DFT results

Mn3MoCo4 (I4/mmm) / PBEsol+DMFT / computed energy band gap 0.0 eV